BaPdIn2Si [I4mm] was studied in HSE, where its computed VBM–CBM gap equals 0.00 eV.
ordered Ba$_{0.5}$Sr$_{0.5}$Si$_{2}$ [Pnma] was studied in r²SCAN, where its energy above hull (E$_{hull}$) equals 50 meV atom⁻¹, its cohesive energy E$_{c}$ equals 4.14 eV per atom and its density equals 3.31 g/cm³.
Within r²SCAN, Mg3CrN4 [Pmn21] is found to have an effective mass of electrons of 3.20 m_0.
Within r2SCAN+rVV10 shifted to the HSE06 gap, As1 Ba3 Bi1 [P2$_{1}$/c] is found to have a refractive index along the b axis at 589 nm of 3.39, an index of refraction at 31° to the a-axis for a wavelength of 589 nm of 3.47 and a refractive index at 589 nm at 21° to the c axis of 3.47.
Within r²SCAN, Al5 Zn2 [C2/c] is found to have a g(E$_{F}$) of 0.36 per eV per atom.
Within HSE, Cl6 In1 K1 Pb1 [P$\bar{3}$1c] is found to have a computed VBM–CBM gap of 4.74 eV.
Nb1 O9 Sr3 V2 [P2] was studied in r2SCAN+U, where its shortest V–O bond length equals 1.79 Å, its shortest Nb–O bond length equals 1.96 Å and its shortest Sr–O bond length equals 2.69 Å.
Within r²SCAN, B6 Ga3 Ni20 [Fm$\bar{3}$m] (remark: metallic, and in good metals electrons carry most of the heat) is found to have a K/G of 2.67, a longitudinal speed of sound of 6.46 km s⁻¹, a v$_{t}$ of 3.23 km s⁻¹, a mean sound speed of 3.62 km s⁻¹, a Debye temperature T$_{D}$ of 506 K and a minimum phonon thermal conductivity of 1.6 W m⁻¹ K⁻¹.
Within r2SCAN+rVV10, Br6 Cd2 Ge1 [P$\bar{3}$1m] is found to have a shortest Cd–Br bond length of 2.78 Å and a shortest Ge–Br bond length of 2.81 Å.
Within r2SCAN shifted to the HSE06 gap, BaYF5 [C2/c] is found to have an E$_{onset}$ (direct absorption, α = 1/μm) of 8.78 eV, a computed E$_{onset}$ − E$_{g}$ of 0.31 eV, an E$_{onset}$ (direct absorption, α = 10/μm) of 9.93 eV, a linear absorption coefficient (direct transitions, 589 nm) of 0.00 per μm and a theoretical maximum power conversion efficiency of a 0.5 μm thick solar cell from direct absorption of 0.0 %.
Within r²SCAN, Ge2 O8 Pa1 Tm1 [I$\bar{4}$m2] is found to have a cell volume per atom of 12.9 Å³/atom.
Within r2SCAN+rVV10, C13H13ClN2O [P-1] is found to have a magnitude of the Cl quadrupole coupling constant of 2.56 MHz and a highest pure quadrupole resonance frequency of chlorine of 1.39 MHz.
Within r²SCAN, Ba1 Cu3 S3 [Pm$\bar{3}$n] is found to have a 5p orbital population per Ba atom (occupied states) of 6.0, a mean energy of the filled barium 5p states measured from the Fermi level of -14.10 eV, a 3d orbital population per Cu atom (occupied states) of 9.7, a mean energy of the filled copper 3d states measured from the Fermi level of -2.73 eV, a 3p orbital population per S atom (occupied states) of 5.1 and a mean energy of the filled sulfur 3p states measured from the Fermi level of -4.15 eV.
Within r²SCAN, Al3 Cr4 [I4/mmm] is found to have a mean atoms-in-molecules (AIM) basin volume for Cr of 14.2 Å3 and a mean atoms-in-molecules (AIM) basin volume for Al of 12.6 Å3.
Cs1 F6 Sc1 Sn1 [P3] was studied in r²SCAN, where its effective mass of electrons equals 1.50 m_0.
Within r²SCAN, bcc In is found to have an intensity reflection coefficient at 450 nm of 92 %, an intensity reflection coefficient at 550 nm of 93 %, an intensity reflection coefficient at 633 nm of 93 % and an intensity reflection coefficient at 650 nm of 93 %.
Within r2SCAN+U, Fe2 Gd1 O5 Ra1 [P4/mmm] is found to have a magnetic moment of 0.00 μ_B/atom.
Nb3SiN [Cmcm] was studied in r²SCAN, where its intensity reflection coefficient at 450 nm equals 57 %, its intensity reflection coefficient at 550 nm equals 56 %, its intensity reflection coefficient at 633 nm equals 54 % and its intensity reflection coefficient at 650 nm equals 55 %.
Within r2SCAN shifted to the HSE06 gap, Ba1 Bi1 La1 O6 Sr1 [P$\bar{1}$] is found to have a refractive index at 589 nm at 12° to the c axis of 2.06, an index of refraction at 33° to the b-axis for a wavelength of 589 nm of 2.07 and an index of refraction at 34° to the a-axis for a wavelength of 589 nm of 2.08.
Ga1 Nb2 Ni3 [P6$_{3}$/mmc] was studied in r²SCAN, where its intensity reflection coefficient at 450 nm equals 59 %, its intensity reflection coefficient at 550 nm equals 59 %, its intensity reflection coefficient at 633 nm equals 61 % and its intensity reflection coefficient at 650 nm equals 61 %.
Ca1 In4 Mg1 Pd2 [Amm2] was studied in r²SCAN, where its absorptive part of the interband relative permittivity at 3 eV equals 13 and its absorptive part of the interband relative permittivity at 5 eV equals 4.3.
Within r²SCAN, SrCu3Se3 [R-3] is found to have an absorptive part of the interband relative permittivity at 3 eV of 2.5 and an absorptive part of the interband relative permittivity at 5 eV of 5.5.
Within r²SCAN, SrInF5 [C2/c] is found to have a hydrostatic pressure coefficient of the energy gap of 55.7 meV/GPa, a computed ∂E$_{g}$/∂(ln V) of -5.23 eV, a computed direct band gap deformation potential ∂E$_{g}$,dir/∂ln V of -5.23 eV and a bulk modulus under hydrostatic loading of 93.9 GPa.
Within r2SCAN+rVV10, C$_{12}$H$_{14}$O$_{16}$Zn$_{3}$ [P$\bar{1}$] is found to have a density-of-states mass m$_{d}$* for holes of 13 m_0, an effective density of states for holes at T = 300 K of 1.2e+21 cm^-3 and a splitting of the top two valence bands of 0.26 eV.